DFT results

quartz (SiO2) [#154] | non-SCC DFTB (tight binding) | energy relative to the anatase structure: -312.9 meV/atom
fluorite TiO2 [#225] | revPBE (remark: doubtful: it includes the strain energy of another functional's geometry) | energy relative to the anatase structure: 335.6 meV/atom